{"compound": "α-cristobalite SiO2(101) surface with 4.9 single silanol groups per nm²", "system": "band of the Si-O stretch of OH bonded to Si (mixed with the motion of the slab's own bonds; one mode per cell) at the reacting site before the step O-MoCl4* + H2S → O-MoCl3(SH)* + HCl (earlier: MoCl5 binds at O-H and loses Cl as HCl), cell area 1.6 nm²", "method": "r2SCAN+rVV10", "remark": "not checked against measurements", "integrated IR absorption intensity per cell, polarised along the surface normal [km/mol]": 18}